{"compound": "beta-GaS", "space_group": "P63/mmc", "method": "HSE06@PBE", "calculated band gap [eV]": 2.31, "experimental value": "band gap = 2.5 eV"}
{"compound": "Se2 Sn3 Te1", "space_group": "P-3m1", "system": "+0.75% isotropic strain within the (0001) plane", "method": "GGA-PBEsol", "calculated band gap [eV]": 0.00}